Simulation summary

With PBEsol, we obtain for ZrGeSi4N8 in No. 82 a cell volume per atom of 10.8 Å3/atom.
Calculations on NiAl3 (nickel trialuminide) in No. 194 with TM yield a cell volume per atom of 14.0 Å3/atom.
Calculations on Hf4PtSe6Te4 in No. 156 with r2SCAN+rVV10 yield a cell volume per atom of 26.8 Å3/atom.
With GFN1-xTB (tight binding), we obtain for TiMo2TaS8 in No. 187 (-0.8% uniaxial strain parallel to [1-100]) (remark: doubtful: it relaxed to a cell whose proportions differ from the given one's by over 8%) a cell volume per atom of 17.4 Å3/atom.